orthorhombic Pd₄Pt₂Ge₃ [Amm2] by HISS (remark: doubtful: the cell and its end members may not have kept one structure) -> energy of mixing from Pt2Ge and Pd2Ge in the P-62m structure -41.41 meV/atom